Crystal, Space group, Case, Theory, Remark, Result
TiTl2FCl4, P4/mmm, "neutral chlorine vacancy (VCl), 32-atom host supercell, chemical potentials taken from the elemental phases", HSE06 hybrid DFT, doubtful: it includes the strain energy of another functional's geometry, formation enthalpy 3.37 eV
Pt5Al, P-62m, -, HSE06 hybrid DFT, doubtful: it includes the strain energy of another functional's geometry, formation energy from the elements -0.47 eV per atom
Al3IrCa3Si2, -, "(10-10) thin film, thickness: approx. 12 Å, indexing: ordered cell, substitution: Sr for outermost Ca", HSEsol+SOC, -, E_vac − EF 2.48 eV
Hf2Sb, Fmmm, -, DFT (PBEsol), -, computed energy band gap 0.00 eV
SnHgS2, R-3m, -, r2SCAN meta-GGA, -, average volume per atom 26.5 A^3/atom
Fe2Co3Pt5, P4/mmm, "(110) surface, 5.7 Å film", r2SCAN meta-GGA, -, magnetic moment 1.53 Bohr magnetons per atom
Cd2SnGeP4, I-4, "Bi substituting for Sn, 1 in 4", HSE06 hybrid DFT, -, computed largest Eg near the Fermi energy 0.367 eV; computed energy separation between the highest filled and lowest empty states 0.000 eV
Sn2AgLa5, I4/mmm, "zinc replacing silver (ZnAg), 1 out of 4", r2SCAN+rVV10+SOC, -, ΔE_sub -0.11 eV